Calculated properties

According to PBE, Mn2Fe2Co10NiPd in I4/mmm, no. 139 (under biaxial strain of +2% in the (001) plane) has a net magnetic moment of 1.49 μB per atom. At the PBE level, Ba2ZrPbO6 in P4/mmm, no. 123 shows a lattice constant a of 4.294 Å, a lattice constant c of 8.550 Å, a density of 7.047 g/cm³, a mean distance to the nearest neighbour of 2.301 Å, a shortest distance from Zr to its first shell of neighbours of 2.081 Å and a longest distance from Zr to its first shell of neighbours of 2.147 Å. According to WC, Ru2WVO8 in Cmmm has a density of states within about 0.4 eV of the Fermi level of 0.587 states/eV per atom. According to PBE, Au4InGa in C2, no. 5 has a volume of 19.3 Å³ per atom. According to PBEsol, TiIrSi2 in P21/m, no. 11 (under biaxial strain of -1% in the (001) plane) has a volume of 13.8 Å³ per atom. At the PBEsol level, Sr2TiSnO6 in P4/mmm, no. 123 (8 GPa) shows a lattice constant a of 3.932 Å, a lattice constant c of 7.833 Å, a density of 6.003 g/cm³, a mean distance to the nearest neighbour of 2.095 Å, a shortest distance from Sn to its first shell of neighbours of 1.966 Å and a longest distance from Sn to its first shell of neighbours of 2.026 Å. According to RPBE, CaHCl in P4/nmm, no. 129 (same cell size and shape as SrHCl) (remark: without LO-TO splitting) has a highest zone-center phonon frequency of 898 cm⁻¹. According to HSE06@PBE, GeSi2 in P-3m1, no. 164 (under biaxial strain of +2% in the (0001) plane) has a calculated smallest direct gap of 1.378 eV.